formula	space group	method	ΔHf [eV/atom]	experimental value
AgBiOS	P4/nmm	r2SCAN+rVV10	-0.75	-
Cu3PS4	P-43m	HSEsol	-0.39	-
Ti2MnO4	P41	r2SCAN+U	-2.86	-
RhLiS2	P-3m1	DFT-r2SCAN	-0.97	-
beta′-MoO3	-	r2SCAN+U	-1.90	MoO3 (Pnma): formation enthalpy -753.6 kJ/mol
GeP2H2	Fdd2	DFT-r2SCAN	0.01	-
(SF3)(SOF2)(SO3F)	P1	DFT-r2SCAN	-1.54	-
V3LiO4	P21	r2SCAN+U	-2.30	-